{"compound": "PtCoO2 delafossite", "system": "-1.2% biaxial strain parallel to (0001)", "method": "v2-sregTM", "average band velocity magnitude at E_F [10⁵ m/s]": 6.629}
{"compound": "tetragonal AgGa2Ge", "space_group": "P4/mmm", "system": "lattice fixed to that of MgGa2Ge", "method": "WC", "remark": "doubtful", "average band velocity magnitude at E_F [10⁵ m/s]": 11.33}
{"compound": "LuO", "space_group": "P63/mmc", "system": "on the lattice of ScO", "method": "hybrid DFT (HSE06)", "remark": "doubtful", "average band velocity magnitude at E_F [10⁵ m/s]": 7.197}
{"compound": "hexagonal yttrium dialuminide (YAl2)", "space_group": "P6/mmm", "method": "r2SCAN-L", "average band velocity magnitude at E_F [10⁵ m/s]": 6.174}
{"compound": "monoclinic Pt2GeSi", "space_group": "Cm", "system": "lattice fixed to that of Sn2GeSi", "method": "WC", "remark": "doubtful", "average band velocity magnitude at E_F [10⁵ m/s]": 6.826}
{"compound": "L12 TiPd3", "space_group": "Pm-3m", "system": "+1.5% biaxial strain in the (111) plane", "method": "hybrid DFT (HSE06)", "average band velocity magnitude at E_F [10⁵ m/s]": 3.091, "elastic strain energy [meV/atom]": 7.742, "mean in-plane normal stress in the tension-positive convention [GPa]": 5.381}
{"compound": "tetragonal TaCu2Al", "space_group": "P4/mmm", "system": "lattice fixed to that of TaCo2Al", "method": "DFT (r2SCAN)", "average band velocity magnitude at E_F [10⁵ m/s]": 6.454}
{"compound": "BaSrPdSi", "space_group": "R3m", "method": "DFT (r2SCAN)", "remark": "doubtful", "average band velocity magnitude at E_F [10⁵ m/s]": 2.968}
{"compound": "tetragonal V2CuSi", "space_group": "P4/mmm", "system": "lattice fixed to that of V2CuAl", "method": "LDA (VWN)", "remark": "doubtful", "average band velocity magnitude at E_F [10⁵ m/s]": 3.592}
{"compound": "cubic MgYAuGa", "space_group": "F-43m", "system": "uniaxial strain ∥ [110]: +2%, transverse dimensions constant", "method": "DFT (r2SCAN)", "average band velocity magnitude at E_F [10⁵ m/s]": 8.766, "elastic strain energy [meV/atom]": 3.133, "uniaxial stress (tension positive) [GPa]": 2.379}
{"compound": "tetragonal ScIn2Al", "space_group": "P4/mmm", "method": "SCAN", "remark": "doubtful", "average band velocity magnitude at E_F [10⁵ m/s]": 6.051}
{"compound": "tetragonal Sc2RuNi", "space_group": "P4/mmm", "system": "pressurized to 10 GPa", "method": "DFT (PBEsol)", "remark": "doubtful", "average band velocity magnitude at E_F [10⁵ m/s]": 3.996}
{"compound": "B2 MnPd", "space_group": "Pm-3m", "system": "+1.8% shear strain between [110] and [001]", "method": "DFT (PBEsol)", "remark": "not the ground state; doubtful", "average band velocity magnitude at E_F [10⁵ m/s]": 4.889}
{"compound": "tetragonal PtTe3", "space_group": "P4/mmm", "method": "DFT (PBEsol)", "remark": "doubtful", "average band velocity magnitude at E_F [10⁵ m/s]": 9.903}
{"compound": "tetragonal In2PtAg", "space_group": "P4/mmm", "method": "HISS", "remark": "doubtful", "average band velocity magnitude at E_F [10⁵ m/s]": 11.27}
{"compound": "tetragonal Zn2AgGa", "space_group": "P4/mmm", "method": "DFT (LDA)", "remark": "doubtful", "average band velocity magnitude at E_F [10⁵ m/s]": 10.81}
{"compound": "orthorhombic LaInGaSn", "space_group": "Pmmm", "method": "r2SCAN+SOC", "remark": "doubtful", "average band velocity magnitude at E_F [10⁵ m/s]": 5.961}
{"compound": "orthorhombic Ag3Al", "space_group": "Pmm2", "method": "hybrid DFT (HSE06)", "remark": "doubtful", "average band velocity magnitude at E_F [10⁵ m/s]": 11.46}
{"compound": "Pd2PtSn", "space_group": "P4/mmm", "system": "-4.5% biaxial strain in the (001) plane, other dimensions held", "method": "rVV10", "average band velocity magnitude at E_F [10⁵ m/s]": 2.492, "elastic strain energy [meV/atom]": 88.35, "mean in-plane normal stress in the tension-positive convention [GPa]": -20.95}
{"compound": "MgAg2Sn", "space_group": "P4/mmm", "method": "DFT (PBEsol)", "remark": "doubtful", "average band velocity magnitude at E_F [10⁵ m/s]": 10.19}
{"compound": "rhombohedral Hf2ZnN", "space_group": "R-3m", "system": "under biaxial strain of +2.4% in the (0001) plane, other dimensions fixed", "method": "hybrid DFT (HSE06)", "remark": "doubtful", "average band velocity magnitude at E_F [10⁵ m/s]": 6.146}
{"compound": "cubic In2AuAg", "space_group": "Fm-3m", "method": "DFT (PBEsol)", "remark": "doubtful", "average band velocity magnitude at E_F [10⁵ m/s]": 11.71}
{"compound": "cubic Ca3Zn", "space_group": "Pm-3m", "system": "lattice fixed to that of Ca3Mg", "method": "DFT (PBEsol)", "remark": "doubtful", "average band velocity magnitude at E_F [10⁵ m/s]": 2.912}
{"compound": "tetragonal Cu2GaSi", "space_group": "P4/mmm", "method": "DFT (LDA)", "remark": "doubtful", "average band velocity magnitude at E_F [10⁵ m/s]": 9.218}